Computed values

rev-vdW-DF2 run on subsurface S interstitial in Al-terminated γ-TiAl(110), indices of the four-atom cell, 1.5 S atoms/nm², most stable site 2.15 to 5 Å deep (remark: metastable, as a structure with a displaced host atom lies lower) finished: vertical position of S above the clean surface's outermost atoms = -5.41 angstrom, S–Ti nearest-neighbour distance = 2.24 angstrom, S–Al nearest-neighbour distance = 2.30 angstrom, Bader effective charge of S = -1.99 e